DFT results

According to DFT (PBEsol), NbPt2 (Immm) (on the lattice of NbCo2) has a softest optical mode frequency at q = 0 (negative if unstable) of 179.8 cm-1.